Simulation summary

r2SCAN+U with the gap of HSE06, with independent particles predicts that monoclinic FeCu₂Na₃O₆ (space group C2/m) has a film k at 248 nm of 1.01 and a real part of the film's complex refractive index at 248 nm of 1.45. r2SCAN+rVV10 gives SrPb2(BO3)2 (space group P-3) a bulk elastic modulus of 32 GPa. DFT-r2SCAN gives cubic Ti₄N₃ (space group Pm3̄m) a maximum on-site magnetic moment of 0.24 Bohr magnetons, a net magnetization of 0.19 T, an abs(P(E_F)) of 19 % and an energy of the lowest non-ferromagnetic order relative to the ferromagnetic state of 6 meV per magnetic atom. G₀W₀@r2SCAN gives Al2Si2O7 (space group C2/c) a calculated min. direct gap (G0W0, incl. SOC) of 8.88 eV and a calculated ΔE_g (direct minus fundamental, SOC-corrected G0W0) of 0.00 eV.